Computed values

Crystal & Symmetry & System & Method & Remark & Result \\
\hline
cubic silver & Fm$\bar{3}$m & vacancy-platinum pair (v$_{Ag}$–Pt$_{Ag}$), in the energetically most favorable arrangement on its migration route & r²SCAN & a rival form or path lies close; the same calculation in PBEsol missed its lab check & lowest eigenvalue of the elastic dipole tensor (positive for lattice expansion) -5.7 eV; intermediate eigenvalue of the elastic dipole tensor (positive for lattice expansion) -5.4 eV; P$_1$ (elastic dipole principal values ordered P$_1$ ≥ P$_2$ ≥ P$_3$, positive for dilatation of the crystal) -5.4 eV \\
amorphous InGaZnO_x (In/Ga/Zn molar ratio 2/3/1) & - & In atom (bonded to 6 O; to 5 O without the defect; 2.66 Å from the defect) at interstitial H (charge -1; as a hydroxyl; nearest metals In at 2.6 Å, In at 2.7 Å, In at 2.7 Å, In at 2.8 Å and In at 2.9 Å) & r²SCAN & such values missed their lab check, which had only other elements; a learned potential made the glass; it may ionize in a larger cell; metals trap two of the electrons, and in HSE06 such forms are almost never as stable as charge +1; includes a lasting rearrangement of the glass & ¹¹⁵In nuclear quadrupole coupling constant (C_Q) 167 MHz; η (EFG) 0.53 \\
ordinary near-interface As–As bond in Al$_2$O$_3$/GaAs(001) (As-terminated substrate) & - & 1.5 Å into the GaAs from interface 2, the lower As-terminated (001) face of GaAs against Al2O3, total charge 0, reaction: among the atoms of As-As + H2, a step that breaks As-As, As-H, As-H, O-Al and Al-H and forms As-H, As-H and As-H & HISS & one path at one site in one model; an end point may not be fully relaxed; not checked against measurements & reaction energy (negative = exothermic) -0.31 eV \\
amorphous HfO$_2$ on an amorphous Al$_2$O$_3$ substrate & - & O atom (bonded to 3 Al at 1.75 to 1.93 Å; 1.2 Å from the defect's centre; 3.1 Å into the amorphous Al2O3 from the interface) at an O vacancy (charge +2; 3.1 Å into the amorphous Al2O3 from the interface) in a stack & HSE06 ΔSCF & atoms' shifts narrowly missed their lab check; one small model of the interface; atoms move off their sites; the defect has rebonded away from its first site & O 1s core-level shift relative to the same atom in the defect-free structure 1.35 eV \\
amorphous InGaZnO_x (In/Ga/Zn molar ratio 1/3/6) & - & O atom (bonded to 1 Ga and 3 Zn; 3.64 Å from the defect) at an O vacancy (charge 0; the missing O was bonded to 1 Ga and 3 Zn; nearest metals Ga at 1.6 Å, Zn at 1.6 Å, Zn at 2.1 Å, Zn at 2.4 Å and Ga at 3.4 Å) & LAK on r2SCAN geometries & such values missed their lab check; a learned potential made the glass & ¹⁷O quadrupolar coupling constant C_Q 2.21 MHz \\
wurtzite AlN & P63mc & Li on Al's site next to Sc on Al's site, charge +1, spin 3/2, about Cs symmetry, nucleus: Al with 4 N at 1.87 to 1.89 Å, 3.81 Å from the atom with the most spin, mean of 2 alike & PBEsol on HSE06 geometries & the isotropic part lacks core polarization & isotropic ²⁷Al HFCC -6.91 MHz; ²⁷Al anisotropic hyperfine constant b (A∥ = a + 2b) 0.33 MHz \\
amorphous InGaZnO_x (In/Ga/Zn molar ratio 1/3/2) & - & O atom (bonded to 2 Ga and 1 Zn; 2.37 Å from the defect) at interstitial H (charge -1; as H on metal; nearest metals Ga at 1.6 Å, Zn at 1.8 Å, Ga at 3.1 Å, In at 3.2 Å and Ga at 3.3 Å) & LAK on r2SCAN geometries & such values missed their lab check; a learned potential made the glass; usually not the lowest form at this charge & ¹⁷O quadrupolar coupling constant C_Q 5.04 MHz \\
terbium-doped HfO$_2$ in the polar Pca2_1 phase, Tb on 6.25% of cation sites with compensating V_O on 1.56% of O sites & - & stress-free, Hf$_{30}$Tb$_2$O$_{63}$ SQS supercell, one configuration & r2SCAN+rVV10 & not checked against measurements & lattice constant a 5.249 Å; unit-cell dimension along the b axis 5.035 Å; c 5.075 Å \\
the reaction Si3H8* → SiH3SiH2* + SiH3* on Si-terminated C54-TiSi2(111) precovered with 3.9 (Cp) per nm² & - & 1.82 nm² cell & optB88-vdW//rev-vdW-DF2 & the same calculation in rev-vdW-DF2 missed its lab check on clean surfaces' barriers; the layer has a lower arrangement that the search missed; the saddle has no imaginary mode on a rigid slab; the layer rearranges into a higher form than its reference, and a lower one may exist; DFT didn't follow the whole path; it binds differently on the clean surface; the clean surface's cell may differ in width & ΔE$_{TS}$ relative to the clean surface (gas-phase reference for both) 2.20 eV \\
non-crystalline InGaZnO$_4$ & - & O atom (of those within 4 Å) whose 1s level changes most at an O vacancy (charge +2) & HSE06 ΔSCF on r2SCAN geometries & not checked against measurements; a learned potential made the glass; without the cell's charged background, about 0.2 eV higher per unit of positive charge; some sites include a lasting rearrangement of the glass & average O 1s chemical shift from the mean oxygen binding energy in the defect-free film (71 sites) 0.38 eV; O 1s binding energy minus its mean over O atoms in the defect-free film, lowest of 71 sites -0.64 eV; O 1s core-level binding energy shift relative to the O average in the defect-free film (maximum over 71 sites) 1.31 eV; O 1s XPS binding energy shift from the oxygen average of the defect-free film, mean of the 5 sites coordinated to 2 In and 1 Ga 0.15 eV \\
Rh(100) with adsorbed CHCHCCHO & - & - & optB88-vdW//rev-vdW-DF2 & the same calculation in rev-vdW-DF2 missed its lab check & E$_{form}$ (ref. CH$_4$(g), H$_2$O(g), H$_2$(g)) 3.46 eV \\
Si(111), with one H on each top Si atom, after 7.8 exchanges per nm² of H for Cl & - & one impact of a neutral 50 eV Ar atom, incident along the normal, on a line that passes 1.72 Å from Cl 2.1 Å above the top and 1.72 Å from Si at the top, slab at 0 K, at the moment of the greatest force on the projectile & PBEsol on r2SCAN geometries & not checked against measurements; one trajectory, not a mean & potential energy V (zero for the slab at rest with the projectile far away) 24.84 eV \\
polar orthorhombic (Pca21) HfO2 with N on 1.56% of the anion sites and F on 1.56% of the anion sites & - & stress-free, Hf32O62NF cell, uniform polarization reversal with oxygen crossing the cation planes, through Pbcm & r2SCAN+rVV10 & - & average anion displacement during polarization switching, measured against the cations 0.694 Å; effective charge per anion over the polarisation reversal path -2.01 e \\
aqueous-phase conversion of [Bi(H$_2$O)$_8$]³⁺ to [BiBr(H$_2$O)$_7$]²⁺ by coordination of Br⁻ and loss of H$_2$O & - & - & LC-ωPBE-D3(BJ)/SMD//B3LYP-D4 with no outer waters & the same calculation in ωB97M-V/SMD missed its lab check; the method's mean absolute error on like measurements is 10.4 log units & log K for binding at 25 °C 9.1 \\
Mo(110)/w-Al$_{0.67}$Sc$_{0.33}$N(0001)/Mo(110) capacitor in short circuit & - & 8 cation planes thick, ordered alloy with zigzag chains of the rarer cation, at -2% biaxial strain, bcc Mo strained to fit the film, abrupt single-domain model & PBEsol on r2SCAN+rVV10 geometries & the same calculation in HSE06 missed its lab check; the electrode is strained by up to 6.3% & n-type Schottky barrier with polarisation pointing away from the interface 0.88 eV; Φ$_n$ (P pointing toward the interface) 1.48 eV; p-type SBH (polarization away from the interface) 2.21 eV; hole Schottky barrier height with polarization pointing toward the interface 1.61 eV \\
InF$_3$(01$\bar{1}$2) & - & reaction In* + 3 F* + H2O(g) → In vacancy + InF2(OH)(g) + HF(g) at a top In atom (originally bonded to 6 F), 1.17 nm^2 surface supercell & HSE06-D3(BJ)//r2SCAN+rVV10 & r2SCAN+rVV10 missed its lab check on which materials etch & ΔE$_{overall}$ per atom removed 5.08 eV \\